The 193Ir Mössbauer spectrum of CaIrSn5 (P4/mmm) was studied in r2SCAN, where its isomeric shift of iridium referred to Ir metal equals -0.84 mm/s.

The 193Ir nuclear gamma resonance (NGR) spectrum of Hf2IrPd (No. 12) was studied in r2SCAN, where its isomeric shift of iridium referred to Ir metal equals 1.89 mm/s.

Within r2SCAN, the 193Ir nuclear gamma resonance (NGR) spectrum of Cr3IrN (No. 221) is found to have an isomeric shift of iridium referred to Ir metal of 0.90 mm/s.

The 193Ir Mössbauer spectrum of TaIr2Zn (I4/mmm) was studied in r2SCAN, where its isomeric shift of iridium referred to Ir metal equals 0.35 mm/s.

The 193Ir Mössbauer spectrum of PdIrSe6 (P-1) was studied in r²SCAN+rVV10, where its isomeric shift of iridium referred to Ir metal equals -0.59 mm/s.

The 193Ir nuclear gamma resonance (NGR) spectrum of ZnFeIrO6 (No. 163) was studied in r2SCAN, where its isomeric shift of iridium referred to Ir metal equals 0.80 mm/s.

The 193Ir nuclear gamma resonance (NGR) spectrum of YRhIr2B2 (No. 65) was studied in r2SCAN, where its isomeric shift of iridium referred to Ir metal equals 0.17 mm/s.

Within r2SCAN, the 193Ir nuclear gamma resonance (NGR) spectrum of TaMnCoIr (No. 47) is found to have an isomeric shift of iridium referred to Ir metal of 1.38 mm/s.

Within r2SCAN, the 193Ir nuclear gamma resonance (NGR) spectrum of IrCuGe4 (No. 140) is found to have an isomeric shift of iridium referred to Ir metal of -0.34 mm/s.

The 193Ir nuclear gamma resonance (NGR) spectrum of La3Mg3IrPd2 (No. 189) was studied in r2SCAN, where its isomeric shift of iridium referred to Ir metal equals 1.61 mm/s.

Within r2SCAN, the 193Ir nuclear gamma resonance (NGR) spectrum of ScIrZnGa (No. 216) is found to have an isomeric shift of iridium referred to Ir metal of -0.22 mm/s and a Mössbauer quadrupole splitting of iridium of 0.00 mm/s.

Within r2SCAN, the 193Ir Mössbauer spectrum of TlIr2F11 (Ibam) is found to have an isomeric shift of iridium referred to Ir metal of -0.56 mm/s.

The 193Ir nuclear gamma resonance (NGR) spectrum of IrCuZn (No. 12) was studied in r2SCAN, where its isomeric shift of iridium referred to Ir metal equals -0.09 mm/s.

The 193Ir nuclear gamma resonance (NGR) spectrum of TaFeIrGa (No. 216) was studied in r2SCAN, where its isomeric shift of iridium referred to Ir metal equals 0.82 mm/s.

Within r2SCAN, the 193Ir nuclear gamma resonance (NGR) spectrum of EuIr4B4 (No. 86) is found to have an isomeric shift of iridium referred to Ir metal of 0.09 mm/s.

The 193Ir nuclear gamma resonance (NGR) spectrum of Ti6IrZn (No. 200) was studied in r2SCAN, where its isomeric shift of iridium referred to Ir metal equals 1.87 mm/s and its Mössbauer quadrupole splitting of iridium equals 0.00 mm/s.